- LiGaGeSi4As2 (space group R3m): r2SCAN+rVV10 total magnetic moment per atom 0.00 μB/atom
- FeZn3 (space group Pm-3m): r²SCAN total magnetic moment per atom 0.56 μB/atom
- Zn2In (space group P63/mmc): r²SCAN total magnetic moment per atom 0.00 μB/atom
- GeSi4S6 (space group F-43m): r²SCAN total magnetic moment per atom 0.00 μB/atom